{"compound": "BN", "space_group": "F-43m, cubic", "system": "hydrogen-vacancy pair (H_i–V_B), charge 0, spin 1, about C3v symmetry, nucleus: B with 4 N at 1.51 to 1.58 Å, 1.51 Å from the atom with the most spin, mean of 3 alike", "method": "r2SCAN on HSE06 geometries", "e²qQ/h for ¹¹B [MHz]": -0.44, "net unpaired spin inside the atomic Voronoi polyhedron [electrons]": -0.009}